Q: What does r2SCAN meta-GGA give for NdPtAl (Pnma)?
A: The V_zz(Pt) is 32.5 ×10²¹ V/m², the asymmetry parameter of the electric field gradient at Pt is 0.26 and the asymmetry parameter of the electric field gradient at Al is 0.08.